Calculated properties

| formula | space group | functional | r2SCAN+SOC band gap [eV] |
|---|---|---|---|
| orthorhombic Sr₂Sn | #62 | r2SCAN with spin–orbit coupling | 0.50 |
| monoclinic K₃CaHAs₂O₈ | #12 | r2SCAN with spin–orbit coupling | 4.82 |
| orthorhombic Ba₂YAlS₅ | #36 | r2SCAN with spin–orbit coupling | 2.45 |
| BaS6 | Pbca | r2SCAN with spin–orbit coupling | 1.28 |
| rhombohedral K₃Tl₅Br₈ | #166 | r2SCAN with spin–orbit coupling | 2.34 |
| RbAg2SbCl6 | R3 | r2SCAN with spin–orbit coupling | 2.83 |
| orthorhombic Rb₃I₂Br | #71 | r2SCAN with spin–orbit coupling | 4.22 |
| NaAg2Br2Cl | Cmc21 | r2SCAN with spin–orbit coupling | 2.34 |